{"formula": "a-InGaZnO4 (cooling rate 3 K/ps)", "case": "Ga atom (bonded to 5 O; 2.67 Å from the defect) at an O vacancy (charge 0; the missing O was bonded to 1 In, 1 Ga and 2 Zn; nearest metals Zn at 1.4 Å, Zn at 1.7 Å, In at 2.3 Å, Ga at 2.7 Å and Ga at 3.1 Å)", "xc": "r²SCAN", "remark": "such values missed their lab check; a learned potential made the glass; includes a lasting rearrangement of the glass", "NQCC C_Q for Ga-71 [MHz]": 15.0, "asymmetry parameter η of the electric field gradient tensor": 0.66}
{"formula": "amorphous Ga2O3", "case": "Ga atom (with a share of the trapped electrons; neighbours O at 1.93, 1.96 and 2.09 Å; nearest metal Ga at 2.57 Å; 3.83 Å from the defect) at an O vacancy holding one H (charge -1; as H on metal; the missing O was bonded to 3 Ga; nearest metals Ga at 1.8 Å, Ga at 1.9 Å, Ga at 2.4 Å, Ga at 3.3 Å and Ga at 3.6 Å)", "xc": "r²SCAN", "remark": "such values missed their lab check; a learned potential made the glass; metals trap two of the electrons, and in HSE06 such forms are almost never as stable as charge +1", "NQCC C_Q for Ga-71 [MHz]": -30.0, "asymmetry parameter η of the electric field gradient tensor": 0.56}
{"formula": "non-crystalline In–Ga–Zn oxide with [In]:[Ga]:[Zn] = 2:3:1", "case": "Ga atom (bonded to 5 O; 3.53 Å from the defect) at an O vacancy holding one H (charge -1; as H on metal; the missing O was bonded to 1 In and 2 Ga; nearest metals Ga at 1.6 Å, Ga at 2.2 Å, In at 2.5 Å, Ga at 2.7 Å and Ga at 3.5 Å)", "xc": "r²SCAN", "remark": "such values missed their lab check; a learned potential made the glass; it may ionize in a larger cell; metals trap two of the electrons, and in HSE06 such forms are almost never as stable as charge +1; the sign means little, as η is near 1", "NQCC C_Q for Ga-71 [MHz]": 8.6, "asymmetry parameter η of the electric field gradient tensor": 0.95}